## La$_{3}$YGe$_{2}$I$_{4}$ (Pm)
PET-OMAD-S+D3(BJ) (machine-learned potential) results
Hill-averaged shear modulus G$_{H}$: 9.98 GPa
polycrystalline Young's modulus (Hill): 26.75 GPa
highest zone-center phonon frequency of the computed cell: 184.9 cm^-1
energy of mixing ΔE$_{mix}$ (reference states: La$_{2}$GeI$_{2}$ and Y$_{2}$GeI$_{2}$, both in space group R$\bar{3}$m): 3.737 meV per atom
Hill-averaged Poisson ratio: 0.340

## MnP-type NiSi(100) slab (Pnma), 7.7 Å film
DFT-PBE results
remark: doubtful
density of states within about 0.2 eV of the Fermi energy: 0.559 states/eV per atom

## Hf3TaS3Se5 (Pm), sheet, 1 layer
PBE+D3(BJ) results
density of states within about 0.2 eV of the Fermi energy: 0.294 states/eV per atom

## PbSn$_{2}$SSe$_{2}$(10$\bar{1}$0) slab (P$\bar{3}$m1), 10.9 Å film
DFT-HSE06 results
remark: doubtful: the step to a band edge, which was taken from another method's bands, may not hold here
calculated bandgap energy: 0.7 eV

## Ge$_{5}$SiN$_{8}$ (Pm), neutral Cu at an interstitial site, 28-atom cell, from the pure elements
SevenNet-l3i5 (machine-learned potential) results
formation enthalpy: 2.1 eV

## In$_{3}$GaO$_{6}$ (R3), Pb dopant on a Ga site, 1 in 4
DFT-PBEsol results
remark: doubtful
total magnetic moment per cell: 0.218 Bohr magnetons
largest local spin magnetic moment μ$_{spin}$: 0.024 Bohr magnetons

## Si$_{3}$GeN$_{4}$O$_{2}$ (P1)
DFT-PBE results
static relative permittivity: 7

## PbO, Al dopant on a Pb site in a sheet, 25% Al
WC results
remark: doubtful
electron affinity χ: 2.1 eV

## C1b MnPtSb(110) slab, 8.8 Å film
DFT-PBEsol results
remark: doubtful: it includes the strain energy of another functional's geometry
surface energy γ: 1.3 J/m2

## In$_{2}$NAs(11$\bar{2}$0) slab (P3m1), 3.9 Å film
PBE+D3(BJ) results
ionization potential (IP): 5.1 eV

## Al$_{2}$SeS, As dopant on a Se site in a sheet, 1 in 9
DFT-PBE results
remark: doubtful
total magnetic moment per cell: 1 Bohr magnetons

## GeBiSbSe$_{4}$ (R3m), neutral Sb vacancy, 28-atom cell, from the pure elements
r2SCAN+rVV10 results
remark: doubtful: it includes the strain energy of another functional's geometry
formation enthalpy: 1.4 eV

## ZrSiC$_{2}$ (R3m)
PET-OMat-S (machine-learned potential) results
enthalpy of formation: 0.0 eV atom⁻¹

## wurtzite MgO(11$\bar{2}$0) slab (P6$_{3}$mc), 9.9 Å film
DFT-r2SCAN results
calculated minimum direct energy gap: 3.759 eV
expt.: bulk MgO (Fm-3m): band gap = 7.6 eV

## ZrTa$_{2}$C$_{3}$(10$\bar{1}$0) slab (P$\bar{3}$m1), 11.0 Å film
DFT-r2SCAN results
surface energy γ: 3.7 J/m2

## InGa3Sb4 (R3m), (11-20) surface, 4.5 Å film
DFT-PBE results
electron affinity χ: 3.9 eV